- a single Sb adatom on Al(100): r²SCAN+rVV10 shortest distance to an Al atom at the transition state of the lowest-barrier hop 2.61 Å, z_TS − z_top(clean) for the lowest-barrier hop 1.99 Å, absolute value of the Hirshfeld-projected spin moment on the adatom, easiest-hop TS 0.00 Bohr magnetons